DFT results

SevenNet-l3i5 (machine-learned potential) run on (1 0 1)-oriented Fe2Al surface [#139], film thickness 13.6 Å finished: surface energy = 2.25 J/m²
rMS-RPBEl run on scandium monoselenide (ScSe) [#187], (11-20) slab, film thickness 5.4 Å (remark: doubtful: it includes the strain energy of another functional's geometry) finished: surface energy = 0.75 J/m²
hybrid DFT (HSE06) run on (1 1 0)-oriented MgCo5Ga4 surface [#123], film thickness 8.1 Å finished: density of states within about 0.2 eV of the Fermi level = 0.166 states/eV per atom, spin polarisation near the Fermi level = 34.64 %
r²SCAN+SOC run on Y8As3PS3 [#166], neutral hydrogen in an interstitial position, relative to the pure elements, supercell of 30 atoms (remark: doubtful: it includes the strain energy of another functional's geometry) finished: formation energy = -0.61 eV
DFT (r2SCAN) run on In4GaAs3Sb2 [#8], neutral arsenic self-interstitial, relative to the pure elements, supercell of 30 atoms finished: formation energy = 2.66 eV
DFT (PBEsol) run on delafossite LaCuO2 [R-3m], Cr substituting for Cu, 1 in 8 finished: net spin moment of the cell = 5 μB
MN12-SX run on CdZn3Te4 [#1] finished: calculated widest gap near the Fermi level = 1.884 eV, calculated gap between filled and empty levels = 1.884 eV
DFT (r2SCAN) run on (11-20)-oriented K2AgCoH6 surface [#164], film thickness 11.2 Å finished: ionization energy = 3.70 eV
SevenNet-l3i5 (machine-learned potential) run on L12 Ni3Ge [Pm-3m], (111) surface, 4.1 Å film finished: surface energy = 1.49 J/m²
optB88-vdW run on (0 0 1)-oriented LaPdSn2 surface [#63], film thickness 4.6 Å (remark: doubtful: it includes the strain energy of another functional's geometry) finished: surface energy = 0.83 J/m²
DFT (r2SCAN) run on NbTi5C6 [C2/m], (010) surface, 4.6 Å film finished: density of states within about 0.2 eV of the Fermi level = 0.518 states/eV per atom
r²SCAN+D3(BJ) run on monoclinic indium orthovanadate [#12], gold atom occupying an indium lattice site (site 1 of 2), on 1 of 4 sublattice sites finished: calculated gap between filled and empty levels = 0.972 eV